Simulation summary

intermetallic LaNi6Cu6 in C2/m, no. 12 / GGA-PBEsol / average DOS within approximately ±0.4 eV of the Fermi level 0.836 states/eV per atom
SeTe2 in P6_3mc, no. 186, freestanding sheet, 1-layer slab / rVV10 / hole effective mass m_h* harmonically averaged over directions 0.793 m0
intermetallic Pd2AuAgSn4 (11-20) surface in P-3m1, no. 164, film 10.4 angstroms in thickness / HSE06 / calculated electronic band gap 0.00 eV
intermetallic Hf5Mn4Ru (110) surface in P4/mmm, no. 123, film 8.9 angstroms in thickness / HSE06 / E_vac − E_F 4.30 eV
Br10Cl2Cs3Ir2Rb in Pmm2, no. 25 / PET-OMat-S (machine-learned potential) / mean atomic volume 35.6 Å³/atom
Cu2CrS4 in P-42m / rVV10 / elastic constant C33 36.58 GPa / elastic constant C44 6.57 GPa / ν_H 0.287
gallium niobium oxide GaNbO4 in I4_1md, no. 109 / GGA-PBEsol (remark: without LO-TO splitting) / highest phonon wavenumber at q = 0 (without LO–TO splitting) 825 cm^-1
cobalt aluminum germanide Co2AlGe in Fm-3m, no. 225, neutral Al-on-Co antisite, 32 atoms/cell / GGA-PBEsol (remark: doubtful) / M_tot per cell 8.792 Bohr magnetons
YTiGe in I4/mmm / HSE12 / calculated electronic band gap 0.00 eV
Sn4Se3STe4 in Cm / HSE06 / calculated electronic band gap 0.00 eV
Co4Ag4Cu3Ru in Cm / GGA-PBEsol / average DOS within approximately ±0.4 eV of the Fermi level 0.896 states/eV per atom / spin polarisation near the Fermi level -48.98 % / largest single-site spin moment (m_max) 1.842 Bohr magnetons
intermetallic MgNb2Ir3 (110) surface in P4/mmm, no. 123, film 8.3 angstroms in thickness / GGA-PBEsol / E_vac − E_F 4.54 eV
CaAu2Al in P63/mmc / MS1 (remark: doubtful: it includes the strain energy of another functional's geometry) / heat of formation -0.77 eV atom⁻¹
AsBaO6V in P312, no. 149, neutral Li interstitial defect, 27 atoms/cell / GGA-PBEsol / M_tot per cell 0.923 Bohr magnetons / largest single-site spin moment (m_max) 0.247 Bohr magnetons
FeGa3 in P42/mnm, Pt substituting for Fe, 1 in 8 / r²SCAN (remark: doubtful) / M_tot per cell 2 Bohr magnetons / largest single-site spin moment (m_max) 1.129 Bohr magnetons
Ti2Ru4Ni2AlSi3 in I4mm / LDA / average DOS within approximately ±0.4 eV of the Fermi level 0.524 states/eV per atom